Computed values

[HSE06 on r2SCAN+rVV10 geometries] polar orthorhombic HfO₂ (space group Pca2₁), (111) orientation, +2% biaxial strain, uniform P reversal, SA pathway (O across the cation planes) via Pbcm (remark: not checked against measurements): ferroelectric switching energy barrier = 214.5 meV per formula unit
[PBEsol] polar orthorhombic HfO₂ (space group 29) with cation-site Ba at 3.12% and compensating O vacancies on 1.56% of the O sublattice, (111) film, -1% biaxial strain, Hf₃₁BaO₆₃ SQS cell, homogeneous polarization switching via the tetragonal phase (remark: not checked against measurements): ferroelectric switching energy barrier = 77.7 meV per formula unit, end-point energy difference of the switching path (final minus initial) at fixed dopant arrangement = 56.6 meV per formula unit, ferroelectric polarization Ps along c, half of the total reversal 2P_s = 51.3 μC/cm2